First-principles data

We ran MS2 on CoVO4 (space group Cmmm, no. 65) and found that its theoretical bandgap energy is 0.0 eV.
When barium zirconium oxide (BaZrO3) (space group I4/mcm, no. 140) (+4.5% shear, axes [100] and [001]) is calculated with DFT-HSE06, the theoretical bandgap energy is 4.7 eV. Experiment gives unstrained BaZrO3 (cubic perovskite, Pm-3m) a band gap of 5.3 eV.